DFT results

monoclinic Br5 I3 Mg2 V2 in Cm, No. 8
functional: vdW-DF-cx
remark: not the ground state
net magnetic moment: 0.50 μB/atom